Computed values

Within rev-vdW-DF2, an ordered monolayer of the alkyne C6H10 (R-C≡CH → RCC* + ½ H2, R = butyl) on (110) face of bare tantalum (coverage 3.72 molecules nm⁻², 2 per surface cell) is found to have a number of gauche bonds in the tails of 0 per cell, a mean number of bonds to the surface of 6 per molecule and a mean bond length from the molecule's C to the surface's Ta of 2.23 Å. Within rev-vdW-DF2, an ordered monolayer of the carboxylic acid C9H18O2 (R-COOH → RCOO* + ½ H2, R = octyl) on (111) face of bare nickel (coverage 4.81 molecules nm⁻², 1 per surface cell) is found to have a number of gauche bonds in the tails of 0 per cell, a mean number of bonds to the surface of 2 per molecule and a mean bond length from the molecule's O to the surface's Ni of 1.94 Å.